Calculated properties

r²SCAN gives the (100) surface of CdSiN2 (Pna2_1) a γ_surf of 1.72 J/m².
r²SCAN predicts that the (11-20) surface of Y3Cu2Ga (P-3m1) has an E_vac − EF of 3.47 eV.
BSE on r²SCAN gives ordered Mg2.5Zn0.5N2 (Pmmn) a X-ray linear dichroism (XLD) at the nitrogen K edge of 2.20 Mb and a BSE core-exciton binding energy of the first N K-edge peak of -1.3 eV.
r²SCAN predicts that ordered ScSe0.75S0.25 (R-3m) has a 633 nm reflectivity contrast between light polarizations of 4 points, a ⟨ε2^inter⟩ (λ = 800–2500 nm) of 18.6, a mean absorption cross section per unit volume of a small sphere in water at wavelengths from 700 to 1350 nm of 8.1 μm² per μm³ and a mean absorption cross section per unit volume of a small sphere in water at wavelengths from 400 to 700 nm of 39.0 μm² per μm³.
r²SCAN gives La3As2Cl (Immm) a volume of 28.6 A^3/atom.
G0W0 with spin-orbit coupling gives Mg2GaSbN4 (Pmn21) a calculated VBM–CBM gap of 3.01 eV.
HSE gives Mg2Cd3SeS4 (I-4m2) a net magnetic moment μ of 0.00 μ_B/atom.
r²SCAN predicts that Y6CdSi2 (Immm) has a shear modulus μ of 41 GPa and a modulus of elasticity of 101 GPa.
r²SCAN+rVV10 predicts that orthorhombic Ag2Se (remark: only rough, in a semimetal) has an intermediate-to-maximum principal plasma frequency ratio of 0.82.
r²SCAN+rVV10 predicts that KInTe2 (I4/mcm) has a mass per unit volume of 5.01 g cm⁻³, a signed distance to the hull of all other phases (positive above) of -93 meV/atom and a cohesive energy of 3.03 eV atom⁻¹.
r²SCAN predicts that PtGe2 (Fm-3m) has a net magnetic moment μ of 0.00 μ_B/atom.
r²SCAN+D4 gives NO3Cl (P2_12_12_1) a volume of 15.5 A^3/atom.